With r²SCAN+U, we obtain for LiNiPdO$_{4}$ (Imma, no. 74) an electron effective mass m* of 2.80 mₑ.
Calculations on KCu2MoCl8 (P-1) with r²SCAN+U+rVV10 yield an electron effective mass m* of 3.80 mₑ.
Calculations on K4La3US8 (R-3m) with r²SCAN+rVV10 yield an electron effective mass m* of 0.71 mₑ.
Calculations on AgPd$_{2}$F$_{5}$ (C2/m, no. 12) with r2SCAN meta-GGA yield an electron effective mass m* of 10.00 mₑ.
Calculations on Rb$_{2}$RhAgH$_{6}$ (P$\bar{3}$m1, no. 164) with r2SCAN meta-GGA yield an electron effective mass m* of 0.81 mₑ.
Calculations on orthorhombic perovskite CaVO$_{3}$ with r²SCAN+U yield an electron effective mass m* of 1.00 mₑ.
Calculations on hexagonal yttrium indate (P6$_{3}$cm, no. 185) with r2SCAN meta-GGA yield an electron effective mass m* of 0.41 mₑ.
Calculations on RuGa$_{3}$ (P4$_{2}$/mnm, no. 136) with r2SCAN meta-GGA yield an electron effective mass m* of 0.85 mₑ.